Calculated properties

[PBEsol] Cr6PdPtN2 in Fm-3m (remark: doubtful: the cell and its end members may not have kept one structure): ΔH_mix relative to Cr3PtN (Pm-3m) and Cr3PdN (Pm-3m) = -0.646 meV/atom